First-principles data

Compound  Space group  Theory  Result
SnCl₃  P3̄1m  PBE+D3(BJ)  density 3.371 g/cm³; mean distance to the nearest neighbour 2.648 Å; lattice constant a 6.587 Å; lattice constant c 5.901 Å; mean distance from the Sn site to its 6 nearest neighbours 2.648 Å
Mo₄AlSe₈  F4̄3m  DFT (PBEsol)  energy of formation -0.66 eV per atom